Calculated properties

wurtzite AlN with Ti on 2.08% of the cation sites and C on 2.08% of the anion sites, stress-free, one quasi-random Al47TiCN47 cell, lowest unconstrained path found for polarization reversal in 48 formula units by r2SCAN+rVV10 → cell volume per cation at the saddle point 21.26 Å3, c/a ratio in the transition-state geometry 1.609, calculated E<sub>gap</sub> (at the transition state) 3.8 eV
beta-silicon nitride, substitutional Ti on the Si site next to substitutional Mg on the Si site, charge -1, spin 1/2, about C1 symmetry, nucleus: Ti with 4 N at 1.77 to 1.91 Å, part of the defect, 4.59 Å from the atom with the most spin by r2SCAN on HSE06 geometries (remark: not checked against measurements) → C<sub>Q</sub>(⁴⁷Ti) -29.1 MHz
Mn(C<sub>2</sub>H<sub>7</sub>NO)(OH)(H<sub>2</sub>O)<sub>3</sub>⁺ (aq), octahedral, sextet, ligand bound by 1 alcohol OH and 1 amine N, protonated at coordinated alcohol O; ligand, in any protonation state: ethanolamine by B3LYP-D4/C-PCM with no outer waters → length of the O–H bond to the most positive H atom 0.971 Å, zero-point vibrational energy 480.9 kJ mol⁻¹, number of atoms coordinated to Mn 6
the aqueous cleavage of the Si-H bond of Si(SiH3)3-H (a cluster model of silicon) by OH⁻, 2 further explicit waters, etchant at 1 mol/L, associative path by LC-ωPBE-D3(BJ)/SMD//B3LYP-D4 (remark: this method missed its lab check) → relative Gibbs energy of the pre-reactive complex (25 °C, separated reactants as zero) 31.1 kJ mol⁻¹, relative Gibbs energy of TS1 (Si-O formation, 25 °C, separated reactants taken as zero) 45.9 kJ mol⁻¹, relative Gibbs energy of intermediate 1 (adduct, 25 °C, separated reactants = 0) 31.6 kJ mol⁻¹, Gibbs energy of the Si–H cleavage transition state (TS2) at 25 °C measured from the reactants at infinite separation 71.7 kJ mol⁻¹, relative Gibbs energy ΔG of INT2 (bond cleaved, incoming group bound to the central atom, 25 °C, separated reactants as zero) 56.9 kJ mol⁻¹, Gibbs free energy of the product complex relative to the separated reactants at 25 °C -44.3 kJ mol⁻¹
bare La<sub>2</sub>O<sub>3</sub>(0001) in its hexagonal phase, band of the La-O stretch of O bonded to La and Mo (mixed with the antisymmetric La-O stretch of O bonded to three La and Mo; the lower in wavenumber of 2 such; 2 modes per cell) at the reacting site after the step MoO2Cl2 → MoO2Cl* + Cl*, 1.2 nm² cell by GGA-PBEsol (remark: the product may have lower forms) → average length of the bonds undergoing the stretching vibration 2.394 Å
gaseous FeCp(CO)2, name: dicarbonyl(cyclopentadienyl)iron by G0W0@ωB97X-D3(BJ)//ωB97X-D3(BJ) (remark: not checked against measurements) → ionization energy of occupied level 25, counted from the highest, degenerate levels grouped 34.2 eV
reaction Zr(N(CH3)2)3Cp(g) + 4 SiH3Cl(g) → ZrSi2(s) + CpH(g) + 3 CH3NCH2(g) + 2 SiCl2(g) + 7 H2(g) by r2SCAN+rVV10//rev-vdW-DF2 (remark: this method missed its lab check, putting depositions too far uphill) → E<sub>elec</sub>(products) − E<sub>elec</sub>(reactants) 7.72 eV, free energy of reaction, ΔG<sub>r</sub>, at 200 °C and a partial pressure of 1 bar for each gas 1.99 eV, free energy of reaction, ΔG<sub>r</sub>, at 300 °C and a partial pressure of 1 bar for each gas 0.95 eV, free energy of reaction, ΔG<sub>r</sub>, at 400 °C and a partial pressure of 1 bar for each gas -0.09 eV
gallium nitride, F interstitial defect next to substitutional P on the N site, net spin 1 μB at charge +2 and 0 μB at charge +1, in a metastable form at charge +1 by DD-r2SCAN (remark: it has rearranged away from the named sites; one charge is never the lowest (negative U); such values missed their lab check) → vertical emission energy for recombination of a conduction band electron with the defect in charge state +2 1.16 eV, vertical photoionization energy for electron emission from charge state +1 2.59 eV, vertical emission energy for radiative capture of a hole by the defect in charge state +1 1.10 eV, vertical photoionization energy for hole emission from charge state +2 2.53 eV
gaseous HfCl4(CO), name: carbonyltetrachlorohafnium by binary-encounter-Bethe (BEB) theory on G0W0 levels//ωB97X-D3(BJ) (remark: not checked against measurements) → σ<sub>ion</sub> (total, electron impact, 12 eV) 0.0442 Å², σ<sub>ion</sub> (total, electron impact, 15 eV) 2.45 Å², σ<sub>ion</sub> (total, electron impact, 20 eV) 7.27 Å², σ<sub>ion</sub> (total, electron impact, 30 eV) 13.8 Å², σ<sub>ion</sub> (total, electron impact, 50 eV) 19.0 Å², σ<sub>ion</sub> (total, electron impact, 70 eV) 20.0 Å²
In_P defect close to the pseudomorphic In<sub>0.5</sub>Ga<sub>0.5</sub>As-on-InP(001) interface, 5.2 Å into the InP from interface 1, at a site bonded to 4 In by TASK (remark: one site in one model; shallow levels aren't counted) → energetically favoured charge state with E<sub>F</sub> at the top of the In<sub>0.5</sub>Ga<sub>0.5</sub>As valence band 1 e, q (E<sub>F</sub> at In<sub>0.5</sub>Ga<sub>0.5</sub>As CBM) -1 e
amorphous InGaZnO<sub>4</sub> with a low mass density of 5.53 g cm⁻³, metal with a share of the trapped electrons at an O vacancy holding one H (charge -1; with two electrons trapped on metals) by LAK ΔSCF on r2SCAN geometries (remark: not checked against measurements; a learned potential made the glass; some sites may ionize in a larger cell; some sites aren't minima in HSE06; some sites include a lasting rearrangement of the glass; most sites are probably less stable than at charge +1) → In 3d ΔBE spread (1σ over the 32 selected sites that are In) 0.29 eV, Zn 2p ΔBE spread (1σ over the 12 selected sites that are Zn) 0.39 eV
amorphous oxide with a metal composition of In:Ga:Zn = 1:3:2, 12 In atoms, defect-free, quenched sample 6 by r²SCAN (remark: not checked against measurements; a learned potential made the glass) → standard deviation of per-atom In 1s binding-energy shifts in the initial-state approximation 0.24 eV, lowest initial-state In 1s BE shift relative to the site average -0.35 eV, maximum ΔE<sub>B</sub>(In 1s) (initial-state, relative to the atoms' mean) 0.51 eV
vacancy-compensated Sr-doped HfO<sub>2</sub> (monoclinic, P21/c) with 6.25% Sr on cation sites and 3.12% vacancies on O sites, clamped to the polar phase's (111) plane at +2% biaxial strain, in its own lowest orientation, one quasi-random Hf30Sr2O62 cell by DFT-LDA (remark: not checked against measurements; the polar phase is strongly distorted) → ΔE vs. polar Pca21 film 20.5 meV per formula unit
a single Rh adatom at a B step (with a triangular microfacet) of Pt(111) by RPBE (remark: the same calculation in r2SCAN+rVV10 missed its lab check on metal adatoms; the program warned about an electronic state; functionals disagree on its spin) → adsorption energy at the step foot, relative to the free atom (negative = bound) -4.097 eV
galena (lead sulfide), W interstitial defect by r2SCAN+rVV10 (remark: the spin is unsure; a lower state may be missing; this charge state isn't settled) → local magnetic moment on the W atom in charge state +5, within its PAW sphere 0.72 μB, local magnetic moment on the W atom in charge state +4, within its PAW sphere 1.38 μB
OH-functionalized 4H-SiC(0001) with one group per top-layer Si atom, band of the O-H stretch of weakly hydrogen-bonded OH bonded to Hf and Si (one mode per cell) at the reacting site after the step O-H* + HfCl4 → O-HfCl3* + HCl, 1.0 nm² cell by GGA-PBEsol (remark: an idealized termination; the product may have lower forms) → average length of the bonds undergoing the stretching vibration 0.990 Å
monoclinic zirconia (space group P2<sub>1</sub>/c), substitutional Ta on the Zr site next to substitutional N on the O site, in its lowest form at each charge by HSE (remark: the supercell may bias an open shell's anisotropy; not checked against measurements) → formation enthalpy change ΔH<sub>f</sub> of the defect (q = -1, E<sub>F</sub> = E<sub>VBM</sub>) at -1.5% hydrostatic volumetric strain 8 meV, formation enthalpy change ΔH<sub>f</sub> of the defect (q = -1, E<sub>F</sub> = E<sub>VBM</sub>) at +1.5% hydrostatic volumetric strain 21 meV, change in defect formation energy at -2% biaxial strain in the (001) plane for charge state -1, with the Fermi level at the VBM 45 meV, change in defect formation energy at +2% biaxial strain in the (001) plane for charge state -1, with the Fermi level at the VBM 17 meV, formation energy relative to the unstrained crystal at -1% strain under [100] uniaxial stress, charge -1, Fermi energy at the valence band edge 36 meV, formation energy relative to the unstrained crystal at +1% strain under [100] uniaxial stress, charge -1, Fermi energy at the valence band edge -28 meV
monoclinic HfO2 (space group P21/c), N on O's site next to Sn on Hf's site, charge +2, spin 1/2, on the O site with 3 Hf at a mean 2.08 Å, about C1 symmetry, nucleus: Sn with 6 O at 2.01 to 2.21 Å, part of the defect, 3.15 Å from the atom with the most spin by r2SCAN on HSE06 geometries → atomic spin population (Voronoi partitioning) 0.000 electrons
silicon, In at a substitutional site next to C at a substitutional site, charge 0, spin 1/2, about Cs symmetry, nucleus: Si with 3 Si at 2.33 to 2.35 Å and 1 In at 2.56 Å, 4.05 Å from the atom with the most spin by PBEsol on HSE06 geometries (remark: the cell is far too small for this state; the isotropic part lacks core polarization) → ²⁹Si Fermi contact term 1.79 MHz, axial component b of the ²⁹Si hyperfine tensor (A∥ = a + 2b) -1.48 MHz
OH-terminated amorphous SiO<sub>2</sub> (4.1 OH nm⁻²), band of the O-H stretch of hydrogen-bonded OH bonded to Si (the highest in wavenumber of 3 such; one mode per cell) at the reacting site before the step O-H* + (O)2Hf(NEtMe)2* → (O)3Hf(NEtMe)* + HNEtMe (earlier: Hf(NEtMe)4 binds at O-H and loses NEtMe as HNEtMe, then the grafted group loses NEtMe as HNEtMe to another O-H), 1.5 nm² cell by rev-vdW-DF2 (remark: not checked against measurements; one small patch, and a learned potential made the glass) → integrated IR absorption intensity per cell, polarised along the surface normal 3.5 km/mol
calcium and tungsten co-doped tetragonal-phase ZrO<sub>2</sub> (P42/nmc), at 6.25% and 6.25% of cation sites, respectively, stress-free, one quasi-random Zr28Ca2W2O64 cell by GGA-PBEsol (remark: the same calculation in r2SCAN+rVV10 missed its lab check) → energy difference from the polar Pca2_1 phase, E − E(Pca2_1) -3.0 meV per formula unit
a stack of α-In2Se3-type In2S3 (fourfold side up), α-In2Se3-type In2S3 (fourfold side down) and α-In2Se3-type In2S3 (fourfold side down) (bottom to top) in AcBbA BcCaB CaAbC stacking, sites lettered from the bottom, anions in capitals by rev-vdW-DF2 (remark: not checked against measurements; rough, as the gap is nearly or fully closed; this method probably binds layers somewhat too strongly) → areal binding energy per interlayer interface 16.22 meV/Å^2
amorphous oxide with a metal composition of In:Ga:Zn = 5:1:3, In atom (bonded to 5 O; 2.93 Å from the defect) at interstitial H (charge +1; as a hydroxyl; nearest metals In at 2.6 Å, In at 2.6 Å, In at 2.7 Å, In at 2.7 Å and In at 2.8 Å) by LAK on r2SCAN geometries (remark: such values missed their lab check, which had only other elements; a learned potential made the glass) → C_Q (e²qQ/h) of ¹¹⁵In 279 MHz
reaction SiH<sub>3</sub>Cl* → SiH<sub>3</sub>* + Cl* on Si-terminated NbSi<sub>2</sub>(10-12) precovered with 7.8 CH<sub>3</sub> per nm², 1.53 nm² cell by RPBE//rev-vdW-DF2 (remark: the barrier may be too high, as the path starts above the reactants' lowest state; the surface itself rearranges; the layer rearranges into a higher form than its reference, and a lower one may exist; may include a further rebuilding of the surface; the barrier may be too low, as DFT didn't follow the whole path) → E<sub>a</sub>,app (from the gas-phase reactant) 1.67 eV, TS energy shift, covered minus clean surface, gas-referenced 1.65 eV